Calculated properties

triclinic InB4PSbAs3 (#1); RS-DDH+SOC; calculated energy gap 1.24 eV
rhombohedral PbB2ZrO6 (#148); HSEsol; calculated energy gap 5.35 eV
rhombohedral GaAlSe3 (#155); r²SCAN0; calculated energy gap 1.78 eV
NaMoGa2F6 (Fm-3m); GW (G₀W₀@HSE06); calculated energy gap 3.60 eV
Mg5ZnO6 (P-6m2), -1% biaxial strain in the (11-20) plane; DFT-HSE06; calculated energy gap 4.41 eV
orthorhombic SrCaPt2Ga (#44); r²SCAN+SOC; calculated energy gap 0.00 eV
tetragonal yttrium disilicide (YSi2) (#139); OFR2; calculated energy gap 0.00 eV; vs experiment: YSi2 (phase not stated): band gap = 0 eV (metallic, no gap)
orthorhombic Ga2BN2P (#44); DFT-HSE06; calculated energy gap 2.12 eV
hexagonal NiAg2Sn2 (#187); DFT-HSE06; calculated energy gap 0.00 eV
monoclinic Ga2Se2S (#8); HSE06+D3(BJ); calculated energy gap 1.90 eV
tetragonal Ba2HfZrO6 (#123); DFT-PBEsol; calculated energy gap 3.37 eV
monoclinic CdHg2In3Sb3Te3 (#8); DFT-r2SCAN (remark: doubtful: the gap is so narrow that the bands may be crossed or inverted); calculated energy gap 0.08 eV
Ba2MgB2S6 (C2/m); RS-DDH; calculated energy gap 3.22 eV
Al4PAs2Sb (I-4), on the lattice of Ga4PAs2Sb; optB88-vdW; calculated energy gap 1.16 eV
tetragonal Ta2ZrC3 (#129); BEEF-vdW; calculated energy gap 0.00 eV
orthorhombic Pt3In (#65); DFT-PBEsol; calculated energy gap 0.00 eV; vs experiment: Pt3In (Cu3Au type, Pm-3m): band gap = 0 eV (a metal, no gap)
cubic CaMg (#221), in the CaZn lattice; DFT-PBEsol; calculated energy gap 0.00 eV
orthorhombic Ge3Si3C2 (#25), at 6 gigapascals; DFT-r2SCAN; calculated energy gap 0.00 eV
trigonal YAlN2 (#156); DFT-PBEsol; calculated energy gap 1.76 eV
Ca4PbTe5 (I4/mmm), at 0.5 GPa; DFT-HSE06; calculated energy gap 1.71 eV
orthorhombic Cs2KRbAu4Se4 (#44); DFT-HSE06; calculated energy gap 2.54 eV
Pb3Si4Ge7 (R3m); DFT-PBEsol; calculated energy gap 0.00 eV
trigonal Rb2NaRhH6 (#164); DFT-HSE06; calculated energy gap 4.46 eV
monoclinic InGaAl2N4 (#12), at 8 gigapascals; DFT-HSE06; calculated energy gap 3.70 eV
SnZn3Se4 (R3m); DFT-HSE06; calculated energy gap 1.03 eV
tetragonal ScGaAlN3 (#107), at 2.5 gigapascals; DD-PBE0; calculated energy gap 1.52 eV
trigonal MgCd3Hg2Te6 (#156), +3.6% strain applied along the [1-100] axis; DFT-r2SCAN; calculated energy gap 0.36 eV
hexagonal LaAgPb (#186); optPBE-vdW; calculated energy gap 0.00 eV
SrTiO3 (P21/m), -3% uniaxial strain along [001]; DFT-HSE06; calculated energy gap 5.79 eV; vs experiment: unstrained SrTiO3 (cubic perovskite, Pm-3m): band gap = 3.3 eV (indirect, approximate)
tetragonal CaZnSi3 (#107); DFT-HSE06; calculated energy gap 0.00 eV
Sn3Ge4C (P3m1); DFT-HSE06; calculated energy gap 0.00 eV
tetragonal CaAl2Te4 (#125); DFT-HSE06; calculated energy gap 1.98 eV